First-principles data

r2SCAN meta-GGA gives Pt₇Al₃ [C2/m] an absorption of a small sphere in water (400 to 700 nm) of 14 μm²/μm³ and an absorption of a small sphere in water (700 to 1350 nm) of 4.5 μm²/μm³. r2SCAN meta-GGA predicts that Hf₂TiRh₃ [P-3m1] has an absorption of a small sphere in water (400 to 700 nm) of 17 μm²/μm³ and an absorption of a small sphere in water (700 to 1350 nm) of 7.4 μm²/μm³. r2SCAN meta-GGA predicts that Ti3Ni2Rh2 [C2/m] has an absorption of a small sphere in water (400 to 700 nm) of 9.3 μm²/μm³ and an absorption of a small sphere in water (700 to 1350 nm) of 3.6 μm²/μm³. r2SCAN meta-GGA predicts that Pt₅B₂ [C2/c] has an absorption of a small sphere in water (400 to 700 nm) of 18 μm²/μm³ and an absorption of a small sphere in water (700 to 1350 nm) of 4.5 μm²/μm³. r2SCAN meta-GGA gives Sc₃PdPt₂ [P-3m1] an absorption of a small sphere in water (400 to 700 nm) of 32 μm²/μm³ and an absorption of a small sphere in water (700 to 1350 nm) of 5.4 μm²/μm³. r2SCAN meta-GGA gives SrLa3Ni [Pm-3m] an absorption of a small sphere in water (400 to 700 nm) of 22 μm²/μm³ and an absorption of a small sphere in water (700 to 1350 nm) of 6.4 μm²/μm³. r2SCAN meta-GGA gives Ti₆GeBi₂ [P-62m] an absorption of a small sphere in water (400 to 700 nm) of 16 μm²/μm³ and an absorption of a small sphere in water (700 to 1350 nm) of 4.1 μm²/μm³. r2SCAN meta-GGA gives NbRhP [Pnma] an absorption of a small sphere in water (400 to 700 nm) of 10 μm²/μm³ and an absorption of a small sphere in water (700 to 1350 nm) of 4.0 μm²/μm³.